DFT results

Compound; Symmetry; Theory; Directionally averaged hole effective mass (harmonic mean) [mₑ]; G_VRH [GPa]; Hill-averaged Young's modulus [GPa]; Highest Γ-point phonon frequency of the simulation cell [cm⁻¹]; Mixing enthalpy with respect to I4̄2d Be₂SeTe and I4̄2d Cd₂SeTe [meV atom⁻¹]; Poisson's ratio ν_H in the Hill approximation
Be3CdSe2Te2; C2; DFT-r2SCAN; 0.359; 34.55; 87.24; 506.9; 44.93; 0.263